{"formula": "monoclinic Rb2Li2ZrS4", "sg": "C2, #5", "xc": "MACE-MPA-0 (machine-learned potential)", "shear modulus (Hill average) [GPa]": 7.17, "Young's modulus (Hill average) [GPa]": 18.50, "highest zone-centre vibration of the computed cell [cm⁻¹]": 428.0, "energy relative to the C222 order with 100% unlike pairs [meV/atom]": 90.73, "Poisson's ratio (Hill average)": 0.290, "longitudinal speed of sound in a polycrystal [km/s]": 3.033}
{"formula": "tetragonal V8Au", "sg": "I4/mmm, #139", "xc": "r2SCAN", "volume [Å³ per atom]": 13.7}